First-principles data

B2GP-PLYP-D3(BJ)//ωB97X-D3(BJ) gives electron-impact dissociative attachment of AsO2F gas forming AsO2 and F⁻ (remark: not checked against measurements) a thermochemical threshold at 0 K of 0.44 eV.